DFT results

Tl$_{3}$Mn$_{2}$PaSe$_{6}$ (C2/m) by r2SCAN+rVV10 => distance to the next valence band of its spin 0.00 eV